In2 Pd1 Pt1 [Fm-3m] | r²SCAN | mean Bader atomic volume of palladium 17.9 Å³ | mean Bader atomic volume of platinum 21.5 Å³ | mean Bader atomic volume of indium 15.4 Å³
SrZrBi2 [R-3m] | r2SCAN+rVV10 | mean Bader atomic volume of strontium 20.7 Å³ | mean Bader atomic volume of zirconium 17.5 Å³ | mean Bader atomic volume of bismuth 44.3 Å³
Fr4 O4 Ru1 [I4/m] | r2SCAN+rVV10 | mean Bader atomic volume of francium 36.6 Å³ | mean Bader atomic volume of ruthenium 20.2 Å³ | mean Bader atomic volume of oxygen 15.6 Å³
Ga1 Hf1 Ni14 [P4/mmm] | r²SCAN | mean Bader atomic volume of hafnium 11.6 Å³ | mean Bader atomic volume of nickel 11.2 Å³ | mean Bader atomic volume of gallium 11.3 Å³
Ba2 Cl8 Cs1 Y1 [P2/m] | r2SCAN+rVV10 | mean Bader atomic volume of cesium 35.9 Å³ | mean Bader atomic volume of barium 27.7 Å³ | mean Bader atomic volume of yttrium 14.3 Å³ | mean Bader atomic volume of chlorine 33.1 Å³
Cl4 F2 Ge1 Rb2 [C2/m] | r2SCAN+rVV10 | mean Bader atomic volume of rubidium 26.4 Å³ | mean Bader atomic volume of germanium 7.5 Å³ | mean Bader atomic volume of chlorine 30.1 Å³ | mean Bader atomic volume of fluorine 17.1 Å³
Ho2OSeF2 [P63/m] | r²SCAN | mean Bader atomic volume of holmium 13.3 Å³ | mean Bader atomic volume of oxygen 11.7 Å³ | mean Bader atomic volume of selenium 28.9 Å³ | mean Bader atomic volume of fluorine 12.3 Å³
Ag2 Au8 V1 [P-1] | r²SCAN | mean Bader atomic volume of vanadium 11.0 Å³ | mean Bader atomic volume of silver 15.4 Å³ | mean Bader atomic volume of gold 18.6 Å³
Br5 I1 Rb2 U1 [Cm] | r2SCAN+U | mean Bader atomic volume of rubidium 31.8 Å³ | mean Bader atomic volume of uranium 20.3 Å³ | mean Bader atomic volume of iodine 53.1 Å³ | mean Bader atomic volume of bromine 43.7 Å³
Sb3 Te1 [Pmm2] | r2SCAN+rVV10 | mean Bader atomic volume of antimony 29.7 Å³ | mean Bader atomic volume of tellurium 32.3 Å³
Cu1 Rh1 Sc1 Zr1 [F-43m] | r²SCAN | mean Bader atomic volume of scandium 10.7 Å³ | mean Bader atomic volume of zirconium 14.6 Å³ | mean Bader atomic volume of rhodium 25.2 Å³ | mean Bader atomic volume of copper 18.4 Å³
C6H14N4O2 [C2/c] | r2SCAN+rVV10 | mean Bader atomic volume of carbon 6.4 Å³ | mean Bader atomic volume of hydrogen 4.9 Å³ | mean Bader atomic volume of oxygen 16.1 Å³ | mean Bader atomic volume of nitrogen 14.8 Å³